First-principles data

| Compound | System | Theory | Remark | Result |
|---|---|---|---|---|
| H-terminated Si(001)-2×1 (except at the reaction site) | reaction F* + H* → HF(g) (recombinative desorption) at the two atoms of one dimer (Si-F and Si-H), slab area 2.36 nm² per cell | r2SCAN+rVV10 | the saddle may be that of another motion | F-H distance at the transition state (a bond that the reaction forms) 0.94 Å; Si-H distance at the transition state (a bond that the reaction breaks) 2.42 Å; Si-F distance at the transition state (a bond that the reaction breaks) 3.15 Å |
| H-terminated Si(001)-2×1 (except at the reaction site) | reaction F* + H* → HF(g) (recombinative desorption) at the two atoms of one dimer (Si-F and Ge-H), slab area 2.36 nm² per cell | r2SCAN+rVV10 | - | F-H distance at the transition state (a bond that the reaction forms) 1.06 Å; Ge-H distance at the transition state (a bond that the reaction breaks) 2.08 Å; Si-F distance at the transition state (a bond that the reaction breaks) 1.98 Å; lower bound on the transition state's imaginary frequency 240 cm-1 |
| monolayer MoS2, with one top S in 16 missing | etch step HF(g) → F (on 1 Mo) + H (on 2 Mo) (HF splitting its H-F bond, starting over Mo and S), supercell cross-section 1.40 nm² | r2SCAN+rVV10 | - | F-H distance at the transition state (a bond that the reaction breaks) 1.18 Å; lower bound on the transition state's imaginary frequency 777 cm-1 |
| otherwise H-terminated 4H-SiC(0001) with bilayer steps | reaction F* + H* → HF(g) (recombinative desorption) at an atom of a step's edge and a top atom bonded to it (C-F and Si-H), periodic surface cell, 2.62 nm² | r2SCAN+rVV10 | - | F-H distance at the transition state (a bond that the reaction forms) 1.18 Å; Si-H distance at the transition state (a bond that the reaction breaks) 1.82 Å; C-F distance at the transition state (a bond that the reaction breaks) 1.97 Å; lower bound on the transition state's imaginary frequency 1507 cm-1 |
| clean GaAs(110) | etch step HF(g) → F (on 1 Ga) + H (on 1 As) (HF splitting its H-F bond, starting over Ga and As), supercell cross-section 1.35 nm² | r2SCAN+rVV10 | - | F-H distance at the transition state (a bond that the reaction breaks) 1.33 Å; lower bound on the transition state's imaginary frequency 805 cm-1 |